DFT results

When B1 Li4 N5 (space group Cmmm, No. 65) is calculated with HSE06, the optical dielectric constant is 2.68, the lowest optical phonon frequency at Γ is 128 cm⁻¹ and the highest phonon frequency at Γ with the non-analytical term correction is 2262 cm⁻¹.
We ran r²SCAN on KLi2NbS4 (space group I-42m) and found that its optical dielectric constant is 4.36, its lowest optical phonon frequency at Γ is 90 cm⁻¹, its highest phonon frequency at Γ with the non-analytical term correction is 469 cm⁻¹ and its mean wavenumber of the polar vibrational modes is 173 cm⁻¹.
When double perovskite Sr₂NdTaO₆ is calculated with r²SCAN, the optical dielectric constant is 4.11, the lowest optical phonon frequency at Γ is 77 cm⁻¹, the highest phonon frequency at Γ with the non-analytical term correction is 780 cm⁻¹ and the mean wavenumber of the polar vibrational modes is 140 cm⁻¹.
We ran r²SCAN on BiP3O9 (space group P21/c) and found that its optical dielectric constant is 3.01, its lowest optical phonon frequency at Γ is 35 cm⁻¹ and its highest phonon frequency at Γ with the non-analytical term correction is 1322 cm⁻¹.
We ran r²SCAN on O8 Re2 Sr1 (space group P-3, No. 147) and found that its optical dielectric constant is 2.51, its lowest optical phonon frequency at Γ is -26 cm⁻¹ and its highest phonon frequency at Γ with the non-analytical term correction is 1035 cm⁻¹.
When Er3CuSiS7 (space group P63) is calculated with r²SCAN, the optical dielectric constant is 6.98.
We ran HSE06 on NaScTi2O6 (space group Pmc21) and found that its optical dielectric constant is 4.96, its lowest optical phonon frequency at Γ is 137 cm⁻¹ and its highest phonon frequency at Γ with the non-analytical term correction is 874 cm⁻¹.
When Hf1 S2 (space group Pnma, No. 62) is calculated with r²SCAN, the optical dielectric constant is 11.16. Measurements on Hf1 S2 (CdI2 type, P-3m1) find an electronic permittivity of 6.2 (in the basal plane, 298 K, infrared reflectance).